Calculated properties

## SrNdGaO₄ (Cmcm, no. 63)
DFT (r2SCAN) results
high-frequency dielectric constant ε_∞ used in the polaron model: 4.18